[PBE] Ti2CN (space group P4/mmm): theoretical density = 5.125 g/cm3, mean nearest-neighbor separation = 2.144 Å, unit-cell edge length a = 3.032 Å, cell length c = 4.290 Å, mean bond length between the Ti site and its 6 nearest neighbours = 2.144 Å
[PBE] O₆PbSrTi₂ (space group P4mm): theoretical density = 6.287 g/cm3, mean nearest-neighbor separation = 2.028 Å, unit-cell edge length a = 5.535 Å, cell length c = 4.195 Å, mean bond length between the Sr site and its 4 nearest neighbours = 2.637 Å